Task: estimate the DFT-HSE06 result for Mg2Nb2S7 (C2/m).
Answer: frequency of the lowest Γ-point optical mode (negative values denote imaginary frequencies) -130.4 cm^-1

Task: estimate the DFT-HSE06 result for trigonal SnCdMgS3 (#156).
Answer: frequency of the lowest Γ-point optical mode (negative values denote imaginary frequencies) 55.99 cm^-1

Task: estimate the DFT-PBEsol result for tetragonal Ru6MoTi (#123).
Answer: elastic stiffness coefficient c33 424.5 GPa, elastic stiffness coefficient c44 183.6 GPa, Voigt-Reuss-Hill Poisson ratio ν_VRH 0.291, speed of sound (longitudinal, polycrystalline) 6.602 km s⁻¹, transverse acoustic velocity v_T in polycrystalline form 3.586 km s⁻¹ and Debye temperature from elastic constants 496.5 K

Task: estimate the MACE-MPA-0 (machine-learned potential) result for orthorhombic TaHfCo4Si4 (#65).
Answer: Hill-averaged shear modulus G_H 105.5 GPa, Young's modulus (Voigt–Reuss–Hill average) 270.2 GPa, Voigt-Reuss-Hill Poisson ratio ν_VRH 0.280, speed of sound (longitudinal, polycrystalline) 6.178 km s⁻¹, transverse acoustic velocity v_T in polycrystalline form 3.414 km s⁻¹ and Debye temperature from elastic constants 481.9 K

Task: estimate the BEEF-vdW result for hexagonal Cu3Pt2Sr (#191) (keeping the SrPt2Au3 lattice).
Answer: frequency of the lowest Γ-point optical mode (negative values denote imaginary frequencies) 28.99 cm^-1

Q: What does HISS give for tetragonal SnGaAlMgAs4 (#82) (under 2 GPa)?
A: The average volume per atom is 24.1 Å3/atom.

Q: What does WC give for D022 TaPd3 (I4/mmm) (+3.6% uniaxial strain along [100])?
A: The theoretical bandgap energy is 0.00 eV.

Task: estimate the r2SCAN+D3(BJ) result for monoclinic Nb2PdS4Se2 (#12) (-0.5% axial strain in the [010] direction).
Answer: cell parameter a 12.16 Å, cell length b 3.284 Å, lattice parameter c 9.959 Å, density ρ 5.321 g/cm3, average nearest-neighbor distance ⟨d_NN⟩ 2.425 Å and smallest first-neighbour distance of niobium 2.473 Å